First-principles data

Crystal & Space group & Functional & Remark & Cell volume per atom [Å³ per atom] \\
\hline
Pd$_5$Ir$_3$ & Cmmm & PET-MAD-S 1.6 (machine-learned potential) & - & 15 \\
Al$_2$CoSO$_8$ & Cmmm & PET-OMat-S (machine-learned potential) & - & 9 \\
NbIr2Fe & Cmcm & DFT-PBEsol & - & 14 \\
TiPt2SSe5 & P3m1 & GFN1-xTB (tight binding) & doubtful: it relaxed to a cell whose proportions differ from the given one's by over 8% & 18 \\